Simulation summary

Crystal  Symmetry  Case  Functional  Remark  Result
chalcopyrite zinc silicon phosphide(110) slab  I-42d, No. 122  -  HSE06, as a correction to r2SCAN+rVV10  -  ionisation energy by HSE06 at the most stable face 5.89 eV; electron affinity by HSE06 3.93 eV
Ti3Ga2N  P4132  interstitial Cl  r²SCAN  with one N atom pushed out of its site  volume that one added Cl atom takes up 25.6 Å³
TaV<sub>2</sub>C(021) slab  Cmcm, No. 63  -  r²SCAN  -  surface energy 2.93 J/m²
La<sub>2</sub>PdAl<sub>4</sub>Ge<sub>2</sub>  I4/mmm, No. 139  -  r²SCAN  -  bulk modulus 83 GPa
Mg<sub>5</sub>Pd<sub>6</sub>Bi  Cmmm, No. 65  -  r²SCAN  -  bulk modulus 103 GPa
Nd<sub>5</sub>Ge<sub>3</sub>O  P6<sub>3</sub>/mcm, No. 193  -  r²SCAN  4f moments left out  net magnetic moment 0.00 μB per atom
wurtsalt ZnZrN<sub>2</sub>  P3m1, No. 156  -  r2SCAN+rVV10  -  density 6.29 g/cm³; energy above competing phases -53 meV/atom; cohesive energy 5.49 eV/atom
ZnIn<sub>4</sub>P<sub>4</sub>S  R3m, No. 160  Si-for-P substitution  the study of a defect (r2SCAN+rVV10, against HSE06's band edges)  -  defect's formation energy in mid-gap, under the growth that favours it 0.77 eV
ordered MgTe<sub>0.75</sub>Se<sub>0.25</sub>(201) slab  P-4m2, No. 115  -  r2SCAN+rVV10  -  surface energy 0.59 J/m²
Zn<sub>16</sub>SnSi<sub>7</sub>O<sub>40</sub>  Cm, No. 8  -  a fit to the RPA's screening (on r2SCAN's bands)  -  inverse range of the screening 1.32 Å⁻¹
Cs2PbTe3  C2/m  -  r2SCAN+rVV10  -  density 5.18 g/cm³; energy above competing phases 126 meV/atom; cohesive energy 2.80 eV/atom
KNd<sub>2</sub>CuS<sub>4</sub>  Cmcm, No. 63  -  r2SCAN+rVV10  -  density 4.44 g/cm³; energy above competing phases -4 meV/atom
MAX-phase Hf<sub>2</sub>SnN(10-11) slab  -  -  GGA-PBEsol  -  surface energy 1.51 J/m²
KC<sub>4</sub>ON<sub>3</sub>H<sub>2</sub>(001) slab  P2<sub>1</sub>/c, No. 14  -  r2SCAN+rVV10  -  semilocal electron affinity 0.91 eV; semilocal ionisation energy 5.04 eV
Ca15Cu16CrO32  C2/m  -  r2SCAN+U  -  bulk modulus 128 GPa
Hf<sub>4</sub>SnC<sub>3</sub>  P6<sub>3</sub>/mmc, No. 194  -  r²SCAN  -  bulk modulus 184 GPa
Fe<sub>2</sub>Ga<sub>3</sub>  P-3m1, No. 164  -  r²SCAN  the magnetic order is undecided  net magnetic moment 0.00 μB per atom
TiIrGe  Pnma, No. 62  -  r²SCAN  -  volume 15.2 Å³ per atom
SrAl<sub>12</sub>(411) slab  I4/mmm, No. 139  -  r²SCAN  -  surface energy 0.91 J/m²
LaIn<sub>4</sub>  Imma, No. 74  -  r2SCAN+rVV10, for its lowest face  -  surface energy 0.84 J/m²; work function 3.90 eV
Mg2CdTeSe2  Cmc21  -  HSE  -  net magnetic moment 0.00 μB per atom
Bi2Mg4O9  P-3c1  (0001) surface  r2SCAN+rVV10  -  ionization potential 6.15 eV
ScTiN<sub>2</sub>(102) slab  P4/mmm, No. 123  -  r²SCAN  -  work function 2.99 eV
Sc<sub>4</sub>TiN<sub>5</sub>  Immm, No. 71  -  r²SCAN  -  formation energy -2.13 eV per atom